Calculated properties

[DFT-PBEsol] NiCo2Fe8Mn (Pmm2), at the lattice parameters of MnFe8Pt2Ni (remark: doubtful): mean distance to the nearest neighbour = 2.512 Å, mean distance from the Co site to its 12 nearest neighbours = 2.554 Å